With HSE03, we obtain for Zr4ScN4 [I4/m] a density of states within about 0.4 eV of the Fermi energy of 0.313 states/eV per atom.

Calculations on MoRhO5 [Pmma] with LDA yield a calculated band-gap energy of 0.00 eV.